First-principles data

Compound	Case	Method	Remark	Kinetic energy of the substrate at t = 395.5 fs [eV]
bare Pt(111)	one impact of a neutral 6.8 eV Xe atom, incident at 30° from the normal, on a line that passes 1.34 Å from Pt at the top and 1.09 Å from Pt at the top, slab at 0 K, depths below the host's highest atom, negative above it	r²SCAN molecular dynamics	one trajectory, not a mean	1.43